crystal; symmetry; method; effective mass of electrons [m_e]
ScMgNO; #51; PBEsol; 0.71